We ran DFT (PBEsol) on TiN on nitride planes Al·Al·Al·Al·Al·Al·Al on GaN at +0% strain, In in channel plane 6 (remark: planes in order from the GaN) and found that its 2DEG density is 10.9 10¹²/cm², its smallest buckling of any nitride plane is 0.57 Å, its depth of the 2DEG in the channel is 11.9 Å and its sub-band separation is 0.744 eV.
We ran PBE on NbN-gated GaN with a 12-monolayer nitride barrier (layer sequence 9×Al, 1×In, 2×Al) and In in channel monolayer 3 at strain ε = +0% (remark: planes in order from the GaN) and found that its 2DEG density is 15.8 10¹²/cm², its smallest buckling of any nitride plane is 0.57 Å, its depth of the 2DEG in the channel is 5.90 Å and its sub-band separation is 0.930 eV.
We ran LDA on TiC on nitride planes Al·Al·Al·Al·Al·Al·Al·Al·Al·Al·Al·Al·Al·Al on GaN at −2% strain, In in channel plane 2 (remark: planes in order from the GaN) and found that its 2DEG density is 21.4 10¹²/cm², its average potential barrier height is 2.44 eV, its smallest buckling of any nitride plane is 0.58 Å, its depth of the 2DEG in the channel is 3.47 Å and its sub-band separation is 1.06 eV.
When the NbC/AlN/GaN heterostructure under +0% strain with an 11-monolayer barrier and In in channel monolayer 5 is calculated with DFT (PBEsol) (remark: planes in order from the GaN), the 2DEG density is 19.7 10¹²/cm², the average potential barrier height is 1.97 eV, the smallest buckling of any nitride plane is 0.56 Å, the depth of the 2DEG in the channel is 9.65 Å and the sub-band separation is 0.865 eV.